r²SCAN+rVV10//rev-vdW-DF2 run on reaction CO2* → CO* + O* on Si-terminated tetragonal MoSi2(112) precovered with 9.7 CO per nm², lateral cell area: 1.24 nm² (remark: the same calculation in rev-vdW-DF2 missed its lab check on clean surfaces' barriers; the layer has a lower arrangement that the search missed; the surface itself rearranges; the layer rearranges into a higher form than its reference, and a lower one may exist; may include a further rebuilding of the surface; the top lies below the separated reactants or products) finished: energy of the transition state relative to the gas-phase reactant = -0.21 eV, energy of the transition state less that on the clean surface, both relative to the gas = 0.01 eV
RPBE//rev-vdW-DF2 run on reaction Ru(Me-amd)2(CO)2* → Ru(Me-amd)(CO)2* + Me-amd* on Ru(10-15) precovered with 5.9 Si per nm², 1.69 nm² cell, Me-amd: N,N'-dimethylacetamidinate finished: energy of the transition state relative to the gas-phase reactant = 0.06 eV, energy of the transition state less that on the clean surface, both relative to the gas = 1.90 eV
RPBE//rev-vdW-DF2 run on Cl loss from WO₂Cl₂* to give WO₂Cl* and Cl* on the Si-terminated (112) facet of tetragonal-phase WSi₂ already carrying 18.5 W adatoms per nm², lateral cell area: 1.24 nm² (remark: the surface itself rearranges; the layer is metastable) finished: energy of the transition state relative to the gas-phase reactant = -6.06 eV
optB88-vdW//rev-vdW-DF2 run on dissociation of Al(acac)(CH₃)₂* into Al(CH₃)₂* and acac* (acac = acetylacetonate) at Ni(111), acac: acetylacetonate (remark: the same calculation in rev-vdW-DF2 missed its lab check; DFT didn't follow the whole path) finished: energy of the transition state relative to the gas-phase reactant = -0.48 eV